Calculated properties

AgAuCu4 intermetallic (C2/m, #12), uniaxial strain ∥ [010]: -1% | r²SCAN | d_max from Cu to its first coordination shell 2.876 Å | mean transverse normal strain 0.456 %
Ag8Cu intermetallic (C2/m, #12), under biaxial strain of +1.5% in the (100) plane | r²SCAN | d_max from Cu to its first coordination shell 3.100 Å | strain along the (100) plane normal -1.383 %
V2Cu3Ni3 intermetallic (Pmmm, #47), uniaxial strain ∥ [010]: +3.6% | PBEsol | d_max from Cu to its first coordination shell 2.667 Å | mean transverse normal strain -1.429 %
Zr3Ir2Cu intermetallic (Cmmm, #65), uniaxial strain ∥ [001]: -3% | r²SCAN | d_max from Cu to its first coordination shell 2.833 Å | mean transverse normal strain 1.323 %
copper indium telluride (CuInTe2) (Pmn21, #31) | r²SCAN | d_max from Cu to its first coordination shell 2.639 Å
CoPt2Cu3 intermetallic (Pmmm, #47), under biaxial strain of +1% in the (001) plane | PBEsol | d_max from Cu to its first coordination shell 2.703 Å | strain along the (001) plane normal -0.824 %
Mn3CuAl4 intermetallic (Pmmm, #47) | PBEsol | d_max from Cu to its first coordination shell 2.959 Å
Cu5Ge (C2/m), -3.6% biaxial strain in the (100) plane | r²SCAN | d_max from Cu to its first coordination shell 2.667 Å | strain along the (100) plane normal 4.054 %
Ag2CuIn2 intermetallic (C2/m, #12), under biaxial strain of +1.5% in the (010) plane | r²SCAN | d_max from Cu to its first coordination shell 2.734 Å | strain along the (010) plane normal -1.327 %
strontium copper oxide (Sr2Cu3O5) (Cmmm, #65), uniaxial strain ∥ [100]: +1.6% | r²SCAN | d_max from Cu to its first coordination shell 1.990 Å | mean transverse normal strain -0.462 %
CoCu4Al7 intermetallic (Cmm2, #35), P = 16 GPa | r²SCAN | d_max from Cu to its first coordination shell 2.509 Å | dilatation ΔV/V -9.784 %
Cu2MgSSe3Si (Cm, #8), under biaxial strain of -1.6% in the (001) plane | HSE06 | d_max from Cu to its first coordination shell 2.440 Å | strain along the (001) plane normal 2.048 %
Rh3PtCu4 intermetallic (P2/m, #10), P = 12 GPa | r²SCAN | d_max from Cu to its first coordination shell 2.659 Å | dilatation ΔV/V -4.848 %
Cu2GeS3 (Imm2, #44), under biaxial strain of +0.5% in the (001) plane | r²SCAN | d_max from Cu to its first coordination shell 2.308 Å
NbCu2CoAl2 intermetallic (Pmma, #51), uniaxial strain ∥ [010]: +1% | r²SCAN | d_max from Cu to its first coordination shell 3.026 Å | mean transverse normal strain -0.433 %
IrCu3 intermetallic (C2/m, #12), under biaxial strain of +2% in the (001) plane | r²SCAN | d_max from Cu to its first coordination shell 2.720 Å | strain along the (001) plane normal -2.966 %
CuAg5 (Cmmm), +1.5% biaxial strain in the (001) plane | r²SCAN | d_max from Cu to its first coordination shell 2.861 Å | strain along the (001) plane normal -2.446 %
Cu2Se2TeTi (Imm2, #44), under biaxial strain of -3% in the (001) plane | HSE06 | d_max from Cu to its first coordination shell 2.645 Å | strain along the (001) plane normal 3.895 %
CoNiFeCu intermetallic (Pmm2, #25), under biaxial strain of -1.5% in the (001) plane | PBEsol | d_max from Cu to its first coordination shell 2.530 Å | strain along the (001) plane normal 1.402 %
scandium copper oxide (ScCu3O6) (Cmmm, #65), uniaxial strain ∥ [010]: -1% | r²SCAN | d_max from Cu to its first coordination shell 2.002 Å | mean transverse normal strain 0.319 %
wurtz-kesterite Cu2S4SiZn, uniaxial strain ∥ [100]: -1% | HSE06 | d_max from Cu to its first coordination shell 2.373 Å
C2CuN3 (Cmcm, #63), uniaxial strain ∥ [001]: -2% | HSE06+D3 | d_max from Cu to its first coordination shell 1.808 Å
CuNa2S4Sb (Amm2, #38), under biaxial strain of -1.5% in the (001) plane | r²SCAN | d_max from Cu to its first coordination shell 2.429 Å | strain along the (001) plane normal 2.031 %
TiNiCu4Al2 intermetallic (Pmmm, #47), under biaxial strain of -2% in the (010) plane | r²SCAN | d_max from Cu to its first coordination shell 2.835 Å